DFT results

| Formula | Symmetry | Functional | Result |
|---|---|---|---|
| Nb1 Ru1 Ta3 | C2/m | DFT-r2SCAN | ε1 at 633 nm -5.3; optical dielectric constant (imaginary part, 633 nm) 29 |
| Cu1 In1 Nb1 | I4mm | DFT-r2SCAN | mean Bader basin volume V_Bader of Nb 16.6 Å³; mean Bader basin volume V_Bader of Cu 14.6 Å³; mean Bader basin volume V_Bader of In 19.1 Å³ |